Simulation summary

crystal; symmetry; functional; result
Ba4Sn3O10; Cmce, orthorhombic; DFT-HSE06; "calculated Eg^dir 4.69 eV; calculated band gap with SOC 4.66 eV"
KPaO3; Pm-3m; DFT-HSE06; calculated Eg^dir 5.36 eV
Al2BiSb; I-42d, tetragonal; DFT-r2SCAN; calculated Eg^dir 1.01 eV
ScInTe3; R3m, rhombohedral; DFT-HSE06; "calculated Eg^dir 1.35 eV; calculated band gap with SOC 0.74 eV"